{"compound": "hydroxylated anatase TiO2(001), with 4.7 terminal OH per nm²", "system": "N atom (in C2H8NOTi; bonded to H, 2 C and Ti; donating an H bond to O) of the adsorbed product of the step (O)2Ti(NMe2)2* + H2O → (O)2Ti(NMe2)(OH)* + HNMe2 (earlier: Ti(NMe2)4 binds at O-H and loses NMe2 as HNMe2, then the grafted group loses NMe2 as HNMe2 to another O-H), coverage 0.78 per nm²", "method": "PBEsol ΔSCF on r²SCAN+rVV10 geometries", "remark": "not checked against measurements; the real surface's full reconstruction is left out; one NMe2 had taken a further hydrogen beforehand, which the equation doesn't show; the product may have lower forms", "core-level N 1s binding-energy shift (relative to N bonded to 2 C and Ti in gaseous Ti(NMe2)4) [eV]": 3.05}
{"compound": "SiO2/Si3N4", "system": "N atom (bonded to 3 Si at 1.71 to 1.78 Å; 3.2 Å from the defect's centre; 0.8 Å into the amorphous SiO2 from the interface) at an N vacancy with added Cl (charge 0; 1.9 Å into the amorphous SiO2 from the interface) in a stack", "method": "r²SCAN ΔSCF on HSE06 geometries", "remark": "atoms' shifts narrowly missed their lab check; one small model of the interface; atoms move off their sites; includes this model's interface dipole", "core-level N 1s binding-energy shift (relative to the mean line inside the amorphous Si3N4 without the defect) [eV]": 1.61}